Calculated properties

Compound; Symmetry; Functional; Volumetric mass density [g/cm³]; Signed distance to the hull of all other phases (positive above) [meV per atom]; Atomisation energy per atom [eV per atom]; DOS(EF) [per eV per atom]
LaPaTiN3; Imm2; r2SCAN meta-GGA; 8.69; 183; 6.53; 0.54
YPtAl; Pnma; r2SCAN meta-GGA; 8.78; -71; 5.71; 0.48